Relaxed structures from a DFT study of these cases:
- bis(ethylcyclopentadienyl)ruthenium adsorbed on a full inhibitor layer of 3-hexyne (bound by hexyne + H* → C6H11*; 2.7 per nm²) on amorphous MoO3 with 4.1 OH per nm² (a model of molybdenum's native oxide)
- the reaction O-H* + Ru(EtCp)2 → O-Ru(EtCp)* + EtCpH (Ru(EtCp)2 = bis(ethylcyclopentadienyl)ruthenium) at a full inhibitor layer of 3-hexyne (bound by hexyne + H* → C6H11*; 2.7 per nm²) on amorphous MoO3 with 4.1 OH per nm² (a model of molybdenum's native oxide)
- the reaction Ru(EtCp)2 → C14H17Ru* + H* (by C-H scission; Ru(EtCp)2 = bis(ethylcyclopentadienyl)ruthenium) at a full inhibitor layer of 3-hexyne (bound by hexyne + H* → C6H11*; 2.7 per nm²) on amorphous MoO3 with 4.1 OH per nm² (a model of molybdenum's native oxide)
- bis(ethylcyclopentadienyl)ruthenium adsorbed on a full inhibitor layer of 3-hexyne (bound by hexyne + H* → C6H11*; 2.7 per nm²), less one molecule per cell, on amorphous MoO3 with 4.1 OH per nm² (a model of molybdenum's native oxide)
- the reaction Ru(EtCp)2 → C14H17Ru* + H* (by C-H scission, and then H2O leaves to the gas; Ru(EtCp)2 = bis(ethylcyclopentadienyl)ruthenium) at a full inhibitor layer of 3-hexyne (bound by hexyne + H* → C6H11*; 2.7 per nm²), less one molecule per cell, on amorphous MoO3 with 4.1 OH per nm² (a model of molybdenum's native oxide)
- the reaction O-H* + Ru(EtCp)2 → O-Ru(EtCp)* + EtCpH (Ru(EtCp)2 = bis(ethylcyclopentadienyl)ruthenium) at a full inhibitor layer of 3-hexyne (bound by hexyne + H* → C6H11*; 2.7 per nm²), less one molecule per cell, on amorphous MoO3 with 4.1 OH per nm² (a model of molybdenum's native oxide)
- the reaction O-[C6H11]* + Ru(EtCp)2 → O-Ru(EtCp)* + [C6H11]EtCp (Ru(EtCp)2 = bis(ethylcyclopentadienyl)ruthenium) at a full inhibitor layer of 3-hexyne (bound by hexyne + H* → C6H11*; 2.7 per nm²), less one molecule per cell, on amorphous MoO3 with 4.1 OH per nm² (a model of molybdenum's native oxide)

They can include metastable forms and reference structures, such as a clean host or a free molecule. Learned potentials proposed many of the starting structures, and made any amorphous part.

A slab (C38H64Mo24O75Ru), relaxed in r2SCAN+rVV10 with the first 43 atoms held:
202
Lattice="13 0 0 -6.5 11.2583 0 0 0 35" pbc="T T F"
O -2.151 4.494 6
O -0.95 9.185 7.228
O 8.567 1.091 7.396
Mo -2.117 4.834 7.626
O -1.539 6.527 7.747
O 6.435 5.624 7.984
O 9.152 5.327 8.115
O -0.499 4.087 8.322
O 10.257 3.019 8.429
O 5.813 8.746 8.506
O 2.169 2.164 8.592
O 3.189 4.625 8.637
Mo -1.074 8.255 8.609
O 0.763 7.199 8.722
Mo 8.963 1.84 8.828
O 2.924 8.847 8.979
O 7.749 3.328 9.081
Mo 7.602 5.463 9.164
O -2.623 8.65 9.317
O 4.824 2.537 9.488
Mo 2.947 3.269 9.6
O 0.022 9.267 9.84
O 9.829 0.616 9.915
O -0.38 1.605 9.936
O 7.693 7.056 9.885
Mo 1.635 8.255 9.87
Mo -0.291 3.282 9.985
O -5.095 9.765 10.029
O 7.378 1.193 10.089
Mo 6.277 8.704 10.109
O -2.503 11.09 10.23
Mo 6.331 2.698 10.397
O 1.331 3.843 10.587
O 6.424 4.612 10.554
O -1.199 6.78 10.633
O 5.244 7.024 10.683
O 5.21 9.742 10.908
Mo -3.538 9.984 10.949
O 9.081 5.018 10.977
O -1.529 3.874 11.064
O 2.178 7.141 11.236
O 3.85 4.557 11.278
O 2.118 9.838 11.312
O 3.035 2.049 11.458
Mo 9.016 0.259 11.625
O 9.057 2.454 11.732
Mo 4.897 5.767 11.885
O -2.703 8.6 11.988
O 5.968 2.439 12.055
Mo 9.646 4.051 12.312
Mo -1.504 7.239 12.252
O 7.208 8.252 12.344
O -4.089 10.881 12.362
O 10.319 0.21 12.665
O 0.162 7.756 12.768
O 7.523 0.507 12.856
O 0.811 1.939 12.999
O -2.153 5.776 12.95
Mo 2.704 1.674 13.125
O 6.108 5.094 13.053
O 3.92 6.691 13.079
Mo 1.959 7.104 13.205
O 11.094 3.157 13.512
O 4.551 0.753 13.614
O 8.569 4.424 13.627
O 1.494 5.621 13.846
O 3.227 3.065 13.911
Mo 6.268 1.188 13.982
Mo 7.114 8.396 14.069
Mo -0.516 2.325 14.265
O -1.835 8.025 14.45
O 2.218 8.238 14.467
O 5.81 9.515 14.506
O 6.54 2.871 14.637
O 6.848 6.792 14.789
O -4.36 8.941 14.79
O 2.143 0.694 14.922
Mo 6.6 4.783 14.916
H 2.862 9.646 14.956
H -2.24 10.698 14.996
O 11.938 0.887 15.105
O 3.32 10.457 15.31
O 6.557 0.26 15.356
O 0.24 3.316 15.398
O 5.118 4.909 15.666
O -2.486 10.325 15.864
H 2.398 5.864 16.018
Mo -2.614 8.226 15.961
O -3.426 6.681 16.215
Mo 4.931 10.327 16.195
O 7.743 4.811 16.294
O -2.063 4.314 16.387
Mo -4.357 11.027 16.444
H -0.126 5.776 16.641
O -6.089 10.623 16.684
C 0.606 6.532 16.917
O 4.794 8.788 16.858
C 2.029 6.089 17.024
C 0.185 7.784 17.147
O -1.167 8.059 17.057
H 1.984 8.867 17.066
H 0.547 9.866 17.091
H 6.035 2.622 17.187
Mo 9.552 4.816 17.211
H 1.6 4.004 17.435
H 2.661 6.888 17.417
H 7.442 7.28 17.372
O -3.888 9.208 17.369
H -0.578 2.215 17.475
C 1.004 8.976 17.532
O 11.029 0.125 17.646
O 2.526 0.868 17.658
H 5.353 1.092 17.742
H 7.836 0.956 17.793
O 8.924 3.159 17.886
H 3.233 4.508 17.875
C 2.187 4.819 17.863
C 5.939 1.961 18.049
H 5.02 6.678 18.313
H 6.137 5.316 18.386
C 7.571 7.714 18.36
C -0.931 2.028 18.485
C -4.591 8.743 18.479
C 7.316 1.533 18.563
C 11.318 0.933 18.689
O -3 5.601 18.651
H 5.38 2.496 18.82
C 8.178 2.705 18.926
H 1.858 4.975 18.893
C 5.711 6.14 18.965
C 1.168 9.148 19.042
H -0.312 3.945 19.123
H -2.328 10.19 19.059
H 1.785 10.024 19.251
H 7.196 0.884 19.434
H 1.586 2.306 19.499
C 6.806 7.07 19.481
H 1.656 8.278 19.487
H 0.206 9.279 19.544
H 4.45 9.577 19.531
C -0.489 2.96 19.56
H -4.788 10.53 19.59
C -4.302 9.551 19.702
H 5.141 5.705 19.788
H -0.238 6.839 19.779
H 9.653 0.45 19.904
C -2.81 9.771 19.944
C 10.746 0.438 19.981
C 8.263 3.284 20.135
H 7.503 6.497 20.11
H 6.367 7.832 20.132
C 0.795 2.46 20.235
H 8.921 4.145 20.236
H -2.304 8.838 20.205
H -1.272 3.095 20.312
C 4.727 10.284 20.316
H 5.814 10.261 20.417
H -4.762 9.064 20.564
H 0.615 1.503 20.734
C -0.212 6.34 20.736
H 11.011 1.136 20.777
H -2.67 10.482 20.759
H 1.141 3.179 20.979
H 6.659 2.249 21.101
H 1.972 5.969 21.076
H -2.376 6.196 21.255
H 4.288 9.938 21.254
C 7.548 2.827 21.365
C 0.952 5.869 21.415
C -1.348 5.997 21.523
H 6.472 4.673 21.746
H 8.192 2.143 21.939
H 1.483 9.703 21.966
H -1.186 9.954 22.132
C 7.158 3.998 22.264
H 10.302 3.261 22.359
H 8.04 4.578 22.549
C 0.526 5.228 22.621
C -0.904 5.31 22.696
Ru -0.04 7.315 22.696
H -3.337 7.829 22.805
C 0.858 9.305 22.752
C -0.561 9.435 22.84
H -3.47 9.584 22.882
H -1.288 2.622 23.204
H 6.673 3.652 23.178
C 10.826 3.251 23.318
H 1.166 4.756 23.352
C -3.488 8.672 23.482
C -1.779 4.674 23.725
H -2.678 5.282 23.862
H -4.48 8.589 23.929
C 1.301 8.551 23.88
C -1.01 8.762 24.023
H 10.17 2.791 24.06
H 2.321 8.282 24.104
C -2.407 8.694 24.556
H -1.262 4.656 24.688
C 0.151 8.22 24.661
H -2.492 7.804 25.187
H -2.574 9.553 25.218
H 0.15 7.657 25.583

A slab (C38H64Mo24O75Ru), relaxed in r2SCAN+rVV10 with the first 43 atoms held:
202
Lattice="13 0 0 -6.5 11.2583 0 0 0 35" pbc="T T F"
O -2.151 4.494 6
O -0.95 9.185 7.228
O 8.567 1.091 7.396
Mo -2.117 4.834 7.626
O -1.539 6.527 7.747
O 6.435 5.624 7.984
O 9.152 5.327 8.115
O -0.499 4.087 8.322
O 10.257 3.019 8.429
O 5.813 8.746 8.506
O 2.169 2.164 8.592
O 3.189 4.625 8.637
Mo -1.074 8.255 8.609
O 0.763 7.199 8.722
Mo 8.963 1.84 8.828
O 2.924 8.847 8.979
O 7.749 3.328 9.081
Mo 7.602 5.463 9.164
O -2.623 8.65 9.317
O 4.824 2.537 9.488
Mo 2.947 3.269 9.6
O 0.022 9.267 9.84
O 9.829 0.616 9.915
O -0.38 1.605 9.936
O 7.693 7.056 9.885
Mo 1.635 8.255 9.87
Mo -0.291 3.282 9.985
O -5.095 9.765 10.029
O 7.378 1.193 10.089
Mo 6.277 8.704 10.109
O -2.503 11.09 10.23
Mo 6.331 2.698 10.397
O 1.331 3.843 10.587
O 6.424 4.612 10.554
O -1.199 6.78 10.633
O 5.244 7.024 10.683
O 5.21 9.742 10.908
Mo -3.538 9.984 10.949
O 9.081 5.018 10.977
O -1.529 3.874 11.064
O 2.178 7.141 11.236
O 3.85 4.557 11.278
O 2.118 9.838 11.312
O 3.005 2.056 11.46
Mo 9.017 0.26 11.626
O 9.058 2.451 11.725
Mo 4.895 5.767 11.886
O -2.686 8.611 12.008
O 5.988 2.453 12.058
Mo 9.643 4.048 12.312
Mo -1.502 7.239 12.252
O 7.257 8.245 12.352
O -4.109 10.874 12.353
O 10.323 0.209 12.661
O 0.16 7.764 12.771
O 7.532 0.506 12.88
O 0.788 1.869 13.039
O 6.107 5.089 13.046
O -2.162 5.778 12.952
Mo 2.688 1.66 13.125
O 3.91 6.679 13.084
Mo 1.946 7.064 13.2
O 4.55 0.795 13.482
O 11.089 3.151 13.506
O 8.559 4.405 13.627
O 1.448 5.552 13.742
O 3.174 3.055 13.929
Mo 6.227 1.174 13.952
Mo 7.176 8.374 14.078
Mo -0.541 2.304 14.282
O -1.803 7.965 14.533
O 2.184 8.129 14.525
O 5.86 9.48 14.507
O 6.509 2.839 14.642
O 6.903 6.764 14.783
O -4.301 8.932 14.813
O 2.267 0.624 14.943
Mo 6.591 4.759 14.911
H 2.908 9.538 14.988
O 11.912 0.87 15.125
O 6.386 0.196 15.335
O 3.368 10.362 15.3
O 0.24 3.292 15.402
O 5.096 4.92 15.631
H -1.686 10.65 15.635
H 2.201 5.371 15.877
H -0.167 5.754 16.045
Mo -2.62 8.115 16.026
O -2.39 10.191 16.132
O -3.474 6.566 16.175
Mo 4.977 10.275 16.203
O 7.698 4.75 16.312
O -2.151 4.136 16.375
Mo -4.295 10.953 16.455
C 0.502 6.283 16.719
O -6.048 10.597 16.65
C 1.901 5.765 16.848
O 4.852 8.741 16.873
H 1.554 9.593 16.997
H 2.59 6.581 17.083
H 5.845 2.688 17.238
Mo 9.528 4.762 17.218
O -1.246 7.788 17.181
H 7.397 7.091 17.334
C 0.034 7.341 17.398
O -3.972 9.072 17.394
H -0.586 2.2 17.508
O 11.06 0.074 17.647
H 1.409 3.798 17.616
O 2.539 0.797 17.681
H 0.062 10.116 17.772
H 7.651 1.064 17.897
H 5.167 1.18 17.855
H 3.091 4.275 17.867
C 2.059 4.636 17.868
C 1.001 9.584 17.938
O 8.831 3.174 17.986
C 5.753 2.06 18.126
H 4.853 6.553 18.167
H 5.98 5.202 18.285
C 7.435 7.572 18.307
C 0.749 8.158 18.418
C -4.766 8.631 18.444
C -1.009 2.033 18.495
O -2.926 5.565 18.617
C 11.258 0.924 18.678
C 7.129 1.652 18.656
H 1.691 7.662 18.663
H 1.579 10.141 18.676
C 5.526 6.024 18.844
H 5.189 2.622 18.874
H 1.814 4.971 18.879
C 8.001 2.821 18.999
H -0.529 3.999 19.098
H -2.606 10.185 19.219
H 0.154 8.17 19.338
C 6.595 6.964 19.393
H 7.01 1.015 19.537
H -5.095 10.458 19.459
C -0.693 3.025 19.566
H 4.479 9.582 19.584
H 1.409 2.473 19.714
H 4.935 5.589 19.651
C -4.613 9.492 19.658
H 9.54 0.373 19.795
C 10.624 0.44 19.944
H 6.122 7.746 19.995
C -3.159 9.739 20.048
H 7.244 6.403 20.081
H -1.544 3.151 20.242
C 8.025 3.473 20.174
H 8.716 4.306 20.279
H -2.656 8.814 20.335
C 0.55 2.623 20.37
H 0.743 6.037 20.427
C 4.678 10.332 20.353
H -5.156 9.03 20.484
H -0.525 10.177 20.46
H 5.758 10.383 20.497
H -1.86 6.644 20.575
H 10.789 1.177 20.731
H 0.374 1.686 20.906
H 2.039 9.444 20.879
H -3.107 10.43 20.89
H 6.329 2.521 21.065
H 0.797 3.395 21.102
H 2.891 5.111 21.081
C 0.181 6.157 21.341
H 4.229 9.993 21.287
C 7.217 3.081 21.369
C -1.202 6.496 21.419
C -0.063 10.001 21.419
H 3.09 6.796 21.561
C 1.295 9.616 21.643
H 8.309 1.289 21.929
H 6.857 3.988 21.865
C 3.103 5.767 21.928
H 4.112 5.538 22.277
C 8.021 2.244 22.372
Ru -0.011 8.052 22.411
H 8.932 2.766 22.675
C 0.696 5.999 22.668
C -0.702 10.108 22.692
C -1.556 6.558 22.8
H -1.732 10.376 22.866
C 2.082 5.574 23.043
H 3.45 8.62 23.1
C 1.507 9.485 23.054
H -2.533 6.794 23.195
H 7.432 2.031 23.267
H 2.059 4.514 23.328
H 3.7 11.141 23.252
C -0.389 6.252 23.568
C 2.804 9.22 23.746
C 0.264 9.792 23.695
H 2.391 6.12 23.939
C 3.512 10.522 24.132
H -0.331 6.214 24.646
H 2.622 8.624 24.645
H 4.468 10.323 24.619
H 0.091 9.783 24.762
H 2.895 11.108 24.816

A slab (C38H64Mo24O75Ru), relaxed in r2SCAN+rVV10 with the first 43 atoms held:
202
Lattice="13 0 0 -6.5 11.2583 0 0 0 35" pbc="T T F"
O -2.151 4.494 6
O -0.95 9.185 7.228
O 8.567 1.091 7.396
Mo -2.117 4.834 7.626
O -1.539 6.527 7.747
O 6.435 5.624 7.984
O 9.152 5.327 8.115
O -0.499 4.087 8.322
O 10.257 3.019 8.429
O 5.813 8.746 8.506
O 2.169 2.164 8.592
O 3.189 4.625 8.637
Mo -1.074 8.255 8.609
O 0.763 7.199 8.722
Mo 8.963 1.84 8.828
O 2.924 8.847 8.979
O 7.749 3.328 9.081
Mo 7.602 5.463 9.164
O -2.623 8.65 9.317
O 4.824 2.537 9.488
Mo 2.947 3.269 9.6
O 0.022 9.267 9.84
O 9.829 0.616 9.915
O -0.38 1.605 9.936
O 7.693 7.056 9.885
Mo 1.635 8.255 9.87
Mo -0.291 3.282 9.985
O -5.095 9.765 10.029
O 7.378 1.193 10.089
Mo 6.277 8.704 10.109
O -2.503 11.09 10.23
Mo 6.331 2.698 10.397
O 1.331 3.843 10.587
O 6.424 4.612 10.554
O -1.199 6.78 10.633
O 5.244 7.024 10.683
O 5.21 9.742 10.908
Mo -3.538 9.984 10.949
O 9.081 5.018 10.977
O -1.529 3.874 11.064
O 2.178 7.141 11.236
O 3.85 4.557 11.278
O 2.118 9.838 11.312
O 3.036 2.05 11.468
Mo 9.013 0.26 11.625
O 9.055 2.456 11.733
Mo 4.898 5.765 11.884
O -2.695 8.606 11.995
O 5.969 2.437 12.054
Mo 9.646 4.052 12.313
Mo -1.5 7.241 12.251
O 7.227 8.246 12.333
O -4.091 10.879 12.361
O 10.322 0.214 12.657
O 0.164 7.758 12.768
O 7.525 0.507 12.864
O 0.813 1.928 13.007
O 6.112 5.097 13.048
O -2.153 5.782 12.955
Mo 2.71 1.67 13.134
O 3.914 6.681 13.082
Mo 1.951 7.06 13.198
O 11.096 3.159 13.51
O 4.552 0.751 13.619
O 8.569 4.423 13.629
O 1.457 5.549 13.747
O 3.222 3.063 13.924
Mo 6.268 1.185 13.991
Mo 7.128 8.391 14.057
Mo -0.526 2.306 14.258
O -1.822 8.027 14.476
O 2.181 8.132 14.521
O 5.809 9.498 14.48
O 6.535 2.871 14.639
O 6.866 6.79 14.781
O -4.355 8.954 14.786
O 2.158 0.686 14.936
Mo 6.6 4.78 14.915
H 2.844 9.556 14.958
O 11.91 0.857 15.069
H -2.211 10.685 15.062
O 3.304 10.386 15.262
O 6.553 0.263 15.369
O 0.219 3.28 15.414
O 5.109 4.922 15.647
H 2.213 5.49 15.906
O -2.481 10.308 15.919
H -0.166 5.881 16.005
Mo -2.634 8.211 15.969
O -3.489 6.671 16.155
Mo 4.912 10.301 16.158
O 7.722 4.806 16.305
O -2.109 4.291 16.407
Mo -4.374 11.016 16.456
C 0.488 6.397 16.704
O -6.108 10.613 16.661
O 4.801 8.769 16.837
C 1.875 5.859 16.875
O -1.254 7.924 17.124
H 1.57 9.705 17.075
Mo 9.543 4.879 17.234
H 2.563 6.658 17.164
H 5.948 2.836 17.281
H 7.416 7.248 17.344
C 0.011 7.454 17.379
O -3.926 9.189 17.381
H -0.745 2.292 17.505
O 10.995 0.115 17.592
H 1.319 3.879 17.56
O 2.479 0.851 17.685
H 0.045 10.215 17.786
H 7.717 1.16 17.913
H 5.238 1.326 17.854
H 2.995 4.319 17.9
C 1.971 4.697 17.866
O 8.892 3.288 18.022
C 0.975 9.68 17.989
C 5.838 2.189 18.152
H 5.987 5.371 18.245
H 4.89 6.746 18.349
C 7.516 7.684 18.334
C 0.702 8.247 18.434
C -1.091 2.049 18.505
C -4.659 8.723 18.471
O -2.945 5.725 18.62
C 11.234 0.899 18.665
C 7.204 1.745 18.68
H 1.633 7.74 18.693
H 1.517 10.224 18.763
H 5.283 2.745 18.911
H 1.684 5.007 18.874
C 5.609 6.149 18.913
C 8.096 2.891 19.047
H -0.636 3.995 19.186
H -2.442 10.288 19.187
H 0.084 8.24 19.339
C 6.75 7.015 19.438
H 4.477 9.478 19.402
H 7.07 1.096 19.549
H 1.366 2.497 19.649
C -0.755 2.994 19.611
H -4.884 10.504 19.593
H 5.085 5.654 19.733
C -4.404 9.523 19.707
H 9.611 0.262 19.876
C 10.704 0.314 19.936
H 7.44 6.382 20.014
C -2.922 9.736 19.997
H 6.359 7.756 20.143
H -2.399 8.787 20.121
C 8.173 3.488 20.247
C 4.781 10.177 20.185
H 5.872 10.21 20.191
C 0.531 2.592 20.345
H -1.581 3.061 20.326
H 8.878 4.308 20.36
H 0.735 6.029 20.452
H -4.89 9.025 20.548
H -0.374 10.223 20.533
H -1.844 6.707 20.68
H 10.942 0.985 20.763
H 0.404 1.627 20.842
H 2.167 9.382 20.872
H -2.798 10.311 20.915
H 2.879 5.049 21.038
H 0.786 3.337 21.102
H 4.448 9.781 21.145
H 6.516 2.494 21.164
C 0.206 6.167 21.382
C 7.401 3.064 21.455
C -1.163 6.547 21.503
H 3.149 6.719 21.534
C 0.106 10.018 21.477
C 1.453 9.578 21.658
C 3.133 5.685 21.888
H 8.539 1.287 21.968
H 7.036 3.959 21.973
H 4.142 5.417 22.208
C 8.243 2.231 22.429
Ru 0.11 8.063 22.463
H 9.151 2.767 22.718
C 0.755 5.988 22.693
C -0.489 10.146 22.769
C -1.473 6.616 22.895
C 2.135 5.514 23.027
H -1.499 10.466 22.976
H 3.599 8.469 23.06
C 1.703 9.435 23.061
H 3.998 10.968 23.111
H 7.68 1.996 23.335
H 2.086 4.453 23.303
H -2.433 6.869 23.319
C -0.294 6.272 23.626
C 3.012 9.124 23.71
C 0.493 9.789 23.741
H 2.486 6.042 23.919
C 3.804 10.397 24.021
H 4.763 10.162 24.487
H 2.835 8.566 24.634
H -0.209 6.216 24.702
H 3.244 11.044 24.699
H 0.358 9.796 24.813

A slab (C24H46Mo24O75), relaxed in r2SCAN+rVV10 with the first 43 atoms held:
169
Lattice="13 0 0 -6.5 11.2583 0 0 0 30" pbc="T T F"
O -2.151 4.494 6
O -0.95 9.185 7.229
O 8.567 1.091 7.396
Mo -2.117 4.834 7.626
O -1.539 6.527 7.747
O 6.435 5.624 7.984
O 9.152 5.327 8.115
O -0.499 4.087 8.322
O 10.257 3.019 8.43
O 5.813 8.746 8.506
O 2.169 2.164 8.592
O 3.189 4.625 8.637
Mo -1.074 8.255 8.609
O 0.763 7.199 8.722
Mo 8.963 1.84 8.828
O 2.924 8.847 8.979
O 7.749 3.328 9.081
Mo 7.602 5.463 9.164
O -2.623 8.65 9.317
O 4.824 2.537 9.488
Mo 2.947 3.269 9.6
O 0.022 9.267 9.84
O 9.829 0.616 9.915
O -0.38 1.605 9.937
O 7.693 7.056 9.885
Mo 1.635 8.255 9.87
Mo -0.291 3.282 9.985
O -5.095 9.765 10.029
O 7.378 1.193 10.089
Mo 6.277 8.704 10.109
O -2.503 11.09 10.23
Mo 6.331 2.698 10.397
O 1.331 3.843 10.587
O 6.424 4.612 10.554
O -1.199 6.78 10.633
O 5.244 7.024 10.683
O 5.21 9.742 10.908
Mo -3.538 9.984 10.949
O 9.081 5.018 10.977
O -1.529 3.874 11.064
O 2.178 7.141 11.236
O 3.85 4.557 11.278
O 2.118 9.838 11.312
O 3.033 2.05 11.475
Mo 9.014 0.26 11.626
O 9.054 2.455 11.733
Mo 4.897 5.767 11.884
O -2.695 8.605 11.993
O 5.968 2.435 12.054
Mo 9.645 4.051 12.313
Mo -1.501 7.24 12.251
O 7.225 8.252 12.333
O -4.089 10.876 12.365
O 10.323 0.213 12.658
O 0.163 7.754 12.771
O 7.526 0.506 12.865
O 0.813 1.911 13.025
O 6.115 5.098 13.04
O -2.154 5.78 12.954
Mo 2.71 1.662 13.14
O 3.916 6.684 13.083
Mo 1.954 7.066 13.2
O 11.1 3.157 13.503
O 4.553 0.747 13.621
O 8.57 4.422 13.63
O 1.468 5.556 13.76
O 3.221 3.055 13.931
Mo 6.268 1.182 13.992
Mo 7.119 8.397 14.057
Mo -0.525 2.314 14.271
O -1.829 8.019 14.473
O 2.183 8.144 14.517
O 5.804 9.51 14.477
O 6.529 2.87 14.636
O 6.842 6.797 14.775
O -4.362 8.95 14.794
Mo 6.583 4.781 14.912
O 2.166 0.68 14.961
H 2.841 9.577 14.968
O 11.909 0.879 15.104
H -2.21 10.676 15.075
O 3.305 10.405 15.268
O 6.554 0.26 15.37
O 0.229 3.302 15.409
O 5.088 4.918 15.634
H 2.248 5.518 15.941
H -0.114 5.95 15.95
O -2.479 10.296 15.931
Mo -2.639 8.202 15.967
O -3.501 6.663 16.156
Mo 4.912 10.302 16.168
O 7.698 4.816 16.302
O -2.133 4.252 16.356
Mo -4.374 10.997 16.472
C 0.508 6.435 16.698
O -6.111 10.593 16.662
O 4.778 8.764 16.83
C 1.894 5.906 16.897
H 5.896 2.715 17.15
O -1.264 7.917 17.127
Mo 9.539 4.862 17.196
H 2.572 6.716 17.179
H 7.215 7.407 17.245
H 1.619 9.721 17.339
C -0.005 7.453 17.405
O -3.917 9.164 17.39
H -0.618 2.199 17.468
O 10.989 0.098 17.611
H 1.345 3.937 17.615
O 2.47 0.821 17.713
H 5.211 1.23 17.809
C 1.98 4.77 17.92
H 0.017 10.179 17.904
H 7.687 1.138 17.958
O 8.852 3.263 17.964
H 3.007 4.404 17.982
C 5.774 2.13 18.061
H 4.884 6.592 18.093
C 0.93 9.648 18.182
H 6.052 5.287 18.294
C 7.401 7.74 18.262
C -1.061 2.051 18.448
C 0.637 8.192 18.531
C -4.656 8.662 18.46
C 11.186 0.955 18.634
O -2.922 5.666 18.597
C 7.135 1.766 18.661
H 5.179 2.721 18.76
C 5.555 6.114 18.807
H 1.555 7.671 18.806
H 1.667 5.1 18.913
C 7.984 2.965 18.963
H -0.599 4.024 19.031
H 1.375 10.159 19.037
C 6.57 7.114 19.349
H -2.171 9.645 19.304
H -0.032 8.141 19.396
C -0.755 3.054 19.509
H 4.208 9.632 19.521
H 6.986 1.182 19.572
H 1.348 2.509 19.649
H 4.954 5.689 19.614
H 9.428 0.521 19.731
H -4.517 10.343 19.741
C -4.26 9.276 19.762
C 10.511 0.506 19.892
H 6.046 7.894 19.912
H -2.481 8.068 20.039
C 7.947 3.704 20.084
H 7.228 6.613 20.071
C -2.767 9.121 20.054
H -1.607 3.177 20.183
H 8.62 4.555 20.151
C 0.495 2.669 20.311
C 4.451 10.357 20.3
H 5.531 10.323 20.463
H -4.855 8.819 20.554
H 10.723 1.223 20.685
H 0.325 1.74 20.862
H 6.305 2.702 21.018
H 0.753 3.451 21.027
H -2.522 9.539 21.032
H 3.955 10.048 21.221
C 7.093 3.413 21.273
H 6.588 4.335 21.584
H 8.379 1.923 22.188
C 7.915 2.877 22.45
H 8.713 3.572 22.716
H 7.29 2.724 23.332
